## K3Ni2Br4Cl3 (space group Immm)
r2SCAN linear response results
magnon bandwidth from linear-response theory: 176 meV
Curie-Weiss temperature from linear response: -608 K
spin-wave velocity (linear response): 91.4 km s⁻¹

## tetragonal Sr3Ni2O5Cl2 (space group I4/mmm)
r2SCAN linear response results
magnon bandwidth from linear-response theory: 233 meV
Curie-Weiss temperature from linear response: -293 K
linear-response MFA antiferromagnetic transition temperature T_N: 439 K

## tetragonal CsTcP (space group P4/nmm)
r2SCAN linear response results
magnon bandwidth from linear-response theory: 219 meV
Curie-Weiss temperature from linear response: 167 K

## orthorhombic KMnFeF6 (space group Pmmm)
r2SCAN linear response results
magnon bandwidth from linear-response theory: 75 meV
Curie-Weiss temperature from linear response: -557 K
spin-wave velocity (linear response): 24.7 km s⁻¹

## monoclinic Li2ReO3 (space group C2/m)
r2SCAN linear response results
magnon bandwidth from linear-response theory: 537 meV
Curie-Weiss temperature from linear response: -1235 K
spin-wave velocity (linear response): 257.8 km s⁻¹

## PbFe2Te4 (space group C2/m)
r2SCAN linear response results
magnon bandwidth from linear-response theory: 188 meV
Curie-Weiss temperature from linear response: -1869 K
spin-wave velocity (linear response): 80.3 km s⁻¹

## rhombohedral Co3Fe4AlO12 (space group R3c)
r2SCAN linear response results
magnon bandwidth from linear-response theory: 98 meV
Curie-Weiss temperature from linear response: -721 K
spin-wave velocity (linear response): 28.0 km s⁻¹

## monoclinic CsRbFe2Te4 (space group Cm)
r2SCAN linear response results
magnon bandwidth from linear-response theory: 194 meV
spin-wave velocity (linear response): 87.4 km s⁻¹

## orthorhombic K2Ca2CuO2(CO3)2 (space group Fmmm)
r2SCAN linear response results
magnon bandwidth from linear-response theory: 509 meV
Curie-Weiss temperature from linear response: -320 K
spin-wave velocity (linear response): 157.8 km s⁻¹

## rhombohedral YCuO3 (space group R-3c)
r2SCAN linear response results
magnon bandwidth from linear-response theory: 514 meV
Curie-Weiss temperature from linear response: -791 K
spin-wave velocity (linear response): 176.9 km s⁻¹

## tetragonal CsCoO2 (space group I-42d)
r2SCAN linear response results
magnon bandwidth from linear-response theory: 131 meV
Curie-Weiss temperature from linear response: -694 K
spin-wave velocity (linear response): 46.0 km s⁻¹
linear-response MFA antiferromagnetic transition temperature T_N: 855 K

## tetragonal K3Ni2F7 (space group I4/mmm)
r2SCAN linear response results
magnon bandwidth from linear-response theory: 91 meV
Curie-Weiss temperature from linear response: -340 K
spin-wave velocity (linear response): 35.7 km s⁻¹
linear-response MFA antiferromagnetic transition temperature T_N: 335 K

## trigonal KCoFe3O7 (space group P3)
r2SCAN linear response results
magnon bandwidth from linear-response theory: 264 meV
Curie-Weiss temperature from linear response: -1503 K
spin-wave velocity (linear response): 55.0 km s⁻¹

## tetragonal Ba2AgFeO4 (space group P4/mmm)
r2SCAN linear response results
magnon bandwidth from linear-response theory: 82 meV
Curie-Weiss temperature from linear response: -680 K
spin-wave velocity (linear response): 35.0 km s⁻¹